Computed values

the aqueous cleavage of the Si-O bond of Si(OH)2F-OH by acid hydrolysis with H3O⁺, 3 further explicit waters, etchant at 1 mol/L, associative path
functional: DLPNO-CCSD(T)/CBS//B3LYP-D4 plus ωB97M-V/SMD solvation
remark: this method missed its lab check; probably too high, as the hydronium must stay beside the bond
Gibbs energy of activation at 25 °C taken as the largest increase from the reactants or any preceding minimum: 68.2 kJ/mol
log₁₀(k_TST/s⁻¹) per bond (25 °C, [etchant] = 1 M): 0.8

alpha-quartz SiO₂ (space group P3₂21), complex of Hf on the Si site and an interstitial Cu atom, charge +2, spin 1/2, about C1 symmetry, nucleus: O with 1 Si at 1.65 Å, 1 Hf at 2.00 Å and 1 Cu at 2.08 Å, 2.08 Å from the atom with the most spin
functional: DFT-HSE06
a_iso(¹⁷O): -33.3 MHz
¹⁷O anisotropic HFCC A_aniso (A∥ = A_iso + 2A_aniso): -10.4 MHz
e²qQ/h for ¹⁷O: 3.63 MHz
EFG asymmetry (Vxx − Vyy)/Vzz: 0.73
local spin population from Voronoi analysis: 0.054 electrons
s contribution to the site's PAW-sphere spin magnetisation: 0.004 electrons

clean NiSi(010) (Pnma setting, b the shortest axis), C atom (bonded to H and 2 C, and to Si of the surface; one of 3 alike) of intact adsorbed aniline, surface coverage 0.89 nm⁻²
functional: RPBE ΔSCF on r2SCAN+rVV10 geometries
remark: not checked against measurements; the thin slab distorts; the surface is metastable, as it has a lower form
core-level C 1s binding-energy shift (relative to C bonded to H and 2 C in gaseous aniline, a mean over 3 such atoms, after adding the adsorbate-free surface's work function): -0.52 eV

wurtzite AlN, complex of Ga on the Al site and a missing N atom, charge -2, spin 1/2, about Cs symmetry, nucleus: N with 4 Al at 1.86 to 1.94 Å, 3.55 Å from the atom with the most spin, mean of 2 alike
functional: r2SCAN on HSE06 geometries
¹⁴N nuclear quadrupole coupling constant: -0.21 MHz
local spin population from Voronoi analysis: 0.057 electrons

ordered Hf₀.₅Zr₀.₅O₂ (space group Pc), Au on the Hf site, polar orthorhombic phase, Hf and Zr in alternate (001) planes, charge 0, spin 1/2, about C1 symmetry, nucleus: Zr with 7 O at 2.02 to 2.26 Å, 2.13 Å from the atom with the most spin
functional: PBEsol on HSE06 geometries
remark: hardly checked against measurements for such a metal; the isotropic part lacks core polarization
⁹¹Zr dipolar hyperfine term T (A∥ = a_iso + 2T): 0.18 MHz

the gas-phase protolysis SiH2Cl2 + H2 → SiH3Cl + HCl
functional: ωB97M-V//ωB97X-D3(BJ)
ratio of the Eckart tunneling-corrected to the uncorrected rate constant for the highest TS at 100 °C: 1.6
ratio of the Eckart tunneling-corrected to the uncorrected rate constant for the highest TS at 200 °C: 1.3
ratio of the Eckart tunneling-corrected to the uncorrected rate constant for the highest TS at 300 °C: 1.2
ratio of the Eckart tunneling-corrected to the uncorrected rate constant for the highest TS at 400 °C: 1.1

Ru (space group P6₃/mmc), decohesion at a (0001) layer of cadmium atoms substituting for ruthenium, Cd areal density 3.95 nm⁻², i.e. 1 per 4 in-plane primitive cells, uncharged cell, interlayer spacing 2.13 Å at the cut
functional: RPBE on rescaled r2SCAN geometries
remark: not checked against measurements; may be of another magnetic state
energy per unit cross-sectional area to cleave into two relaxed surfaces: 3.44 J m⁻²

oxygen vacancy in amorphous mixed In–Ga oxide, metal ratio In:Ga = 1:1, averaged across sites
functional: HISS + transition-state theory with r2SCAN prefactors
remark: a learned potential made the glass; not checked against measurements
common logarithm of the vacancy jump frequency in s⁻¹ over the lowest barrier, charge state +2, at 100 °C: 2.4

Ga-As bond oxidation in an aqueous medium with Cl₂ as the oxidizing agent (GaAs represented by a Ga(OH)₂(H₂O)-AsH₂ cluster), stepwise oxidative pathway, 1 M etchant, 3 added explicit waters
functional: LC-ωPBE-D3(BJ)/SMD//B3LYP-D4
remark: this method missed its lab check; includes the metal's uptake of water; the metal may hold too few waters
Gibbs free energy of the reactant complex relative to the separated reactants at 25 °C: 9.4 kJ/mol
Gibbs energy of the intermediate relative to the separated reactants (with the bond whole and no new group other than water on the metal after the oxidant has split, 25 °C): -218.2 kJ/mol
free-energy barrier height of TS2 vs. free reactants (Ga–Cl made, Ga–As broken), 25 °C: -209.0 kJ/mol
Gibbs free energy change from the separated reactants to the product complex at 25 °C: -312.1 kJ/mol

Mg on Ga's site with added H near the interface of pseudomorphic Al0.25Ga0.75N on GaN(0001), in the GaN, 3.7 Å away from interface 1 with Al₀.₂₅Ga₀.₇₅N, gallium face (0001)
functional: DFT-r2SCAN
remark: one site in one model; not checked against measurements
energy change upon passivation, with atoms supplied by or released as H₂ molecules and the Fermi energy at the center of the GaN bandgap (negative when exothermic): 0.13 eV

zinc-blende GaAs (space group F4̄3m), complex of O on the As site and O on the As site, charge +2, C2v symmetry, local vibrational mode: the 2nd highest of 6, shared by the defect's O and O
functional: RPBE at r2SCAN's lattice
harmonic mode frequency ω (64-site supercell, Brillouin zone sampled at one point): 375 1/cm

bare NiAl(110), ordered monolayer of the carboxylic acid C12H24O3 (R-COOH → RCOO* + ½ H2, R = 11-hydroxyundecyl), 4.33 molecules per nm², 1 per cell
functional: r2SCAN+rVV10 on rev-vdW-DF2 geometries
remark: this kind of calculation missed its lab check; such changes were mostly too negative
change in work function after coating (Δφ): -1.71 eV

S at the O site near the interface of a-SiO₂ on ML MoS₂, at a depth of 3.2 Å in amorphous SiO₂ from interface 2, 2-fold coordinated by Si
functional: TASK
remark: one site in one model; shallow levels aren't counted
equilibrium defect charge for any Fermi-level position within the band gap of monolayer MoS₂: 0.00 e

adsorbed Al(CH₃)₂Cl on CoAl(110) (mixed Al/Co termination, CO precoverage 6.6 nm⁻²), slab area 0.91 × 10⁻¹⁴ cm² per cell
functional: r2SCAN+rVV10//rev-vdW-DF2
remark: the same calculation in rev-vdW-DF2 missed its lab check on clean surfaces; an adsorbed state may be short-lived; it may split as it lands; the slab's lower magnetic state isn't used; it binds differently on the clean surface
change in adsorption energy relative to the clean surface (positive = weaker binding): 0.60 eV

β-Si3N4(0001) with 6.0 NH2 and 6.0 NH per nm², reaction N-H* + GeH4 → N-GeH3* + H2 (first ligand exchange), 1.50 nm² cell
functional: r2SCAN+rVV10
ZPE(TS) − ZPE(adsorbed reactants): -0.09 eV
zero-point vibrational energy (ZPVE) correction to the transition state energy with respect to the isolated reactants: -0.05 eV
zero-point energy correction to the adsorption energy before reaction: 0.04 eV
zero-point energy correction to the reaction energy (separated reactants to separated products): -0.17 eV

amorphous In-Ga-Zn oxide (In:Ga:Zn = 3:2:1), Ga atom (bonded to 4 O and 1 H; to 4 O without the defect; 1.91 Å from the defect) at interstitial H (charge -1; as H on metal; nearest metals In at 1.8 Å, Ga at 1.9 Å, Ga at 2.3 Å, In at 2.6 Å and Ga at 3.7 Å)
functional: DFT-r2SCAN
remark: such values missed their lab check; a learned potential made the glass; usually not the lowest form at this charge; includes a lasting rearrangement of the glass
⁷¹Ga QCC (C_Q): -10.0 MHz
electric-field-gradient (EFG) asymmetry η: 0.43

amorphous Al2O3 on β-Ga2O3(-201), O atom (bonded to 3 Ga at 1.87 to 1.99 Å; 2.9 Å from the defect's centre; 3.1 Å into the β-Ga2O3 from the interface) at an O vacancy (charge +2; 3.1 Å into the β-Ga2O3 from the interface) in a stack
functional: PBEsol ΔSCF on HSE06 geometries
remark: atoms' shifts narrowly missed their lab check; one small model of the interface; the glass has partly ordered
O 1s CLS vs. the mean O 1s line in pristine β-Ga₂O₃: 0.64 eV
initial-state part of the O 1s shift (relative to the mean line inside the β-Ga2O3 without the defect): 0.63 eV
final-state (screening) part of the O 1s shift (relative to the mean line inside the β-Ga2O3 without the defect): 0.01 eV

VN/Zn₀.₆₇Mg₀.₃₃O/VN stack in short circuit ((0001)-oriented wurtzite film, N-terminated (111) electrodes), single-domain ordered alloy film of 8 cation planes, less abundant cation in zigzag chains, atomically sharp contacts to rock-salt VN strained to the film, first plane at the interface P points away from
functional: r2SCAN+rVV10
remark: not checked against measurements; an electrode reconstructed
polar cation–anion off-centring along the film normal in cation layer 7: 0.61 Å
polar cation–anion off-centring along the film normal in cation layer 8: 0.66 Å

diamond cubic Si (space group Fd-3m), In on Si's site next to S on Si's site, net spin 0 μB at charge +1 and 1 μB at charge 0
functional: DD-r2SCAN
remark: such values missed their lab check
vertical emission energy for radiative electron capture at charge state +1: 0.22 eV
vertical absorption energy for exciting an electron from the defect at charge 0 to the conduction band: 0.32 eV
vertical emission energy for recombination of a valence band hole with the defect in charge state 0: 0.83 eV
vertical photoionisation energy for hole release from charge state +1: 0.93 eV

hydroxylated monoclinic HfO2(-111), with 2.3 terminal OH and 2.3 bridging OH per nm², Si atom (bonded to 2 H and N, and to 2 O of the surface) of intact adsorbed SiH3(NEt2), coverage 0.76 per nm²
functional: HSE06 ΔSCF on r2SCAN+rVV10 geometries
remark: not checked against measurements
core-level Si 2p3/2 binding-energy shift (relative to Si bonded to 3 H and N in gaseous SiH3(NEt2)): -0.26 eV

tetragonal (P42/nmc) Hf0.25Zr0.75O2 with Al on 6.25% of the cation sites and compensating vacancies on 1.56% of the O sites, stress-free, one quasi-random Zr23Hf7Al2O63 cell
functional: DFT (LDA)
remark: the same calculation in r2SCAN+rVV10 missed its lab check
energy relative to the polar o-phase (Pca2_1): -5.1 meV per formula unit

hfac adsorbed on Al/Cu-terminated η2-CuAl(001) (axes b < c < a), hfac: hexafluoroacetylacetonate
functional: rev-vdW-DF2
remark: some starts fell apart, so it may be short-lived
Bader charge on the adsorbate (net): -2.42 e
ΔΦ (after minus before adsorption) at one adsorbate per 1.48 nm²: 0.93 eV
highest-frequency harmonic mode of the adsorbate: 3101 1/cm

monoclinic ZrO₂(1̄11) surface, hydroxylated to 2.3 terminal OH nm⁻² and 2.3 bridging OH nm⁻², with 2.3 H₂O nm⁻², reaction O-H* + Ta(NMe2)5 → O-Ta(NMe2)4* + HNMe2 (first ligand exchange), slab model with a 1.33 nm² lateral cell
functional: ωB97M-V//r2SCAN+rVV10
remark: r2SCAN+rVV10 missed its lab check on barriers; the path ends above the lowest product, and the step's own rise may be far lower
overall kinetic barrier for reaction and desorption (largest cumulative climb between any state and a later one): 0.82 eV

corundum (Al₂O₃), Re on the Al site, overall spin moment 2 μB when the defect charge is 0, 1 μB when it is -1
functional: HSE06 + one-dimensional multiphonon theory
remark: other routes probably dominate; such values missed their lab check badly, and real capture can be far faster
direct multiphonon-emission cross section for conduction-band electron capture at 300 K, q = 0: 1e-20 cm²
direct multiphonon-emission cross section for conduction-band electron capture at 150 K, q = 0: 9.8e-21 cm²
direct multiphonon-emission cross section for conduction-band electron capture at 450 K, q = 0: 1.5e-20 cm²
electron capture coefficient Cn at 300 K by direct multiphonon capture, initial charge state 0: 1.9e-13 cm³/s
activation energy of the electron capture cross-section near 300 K, charge state 0: 0.02 eV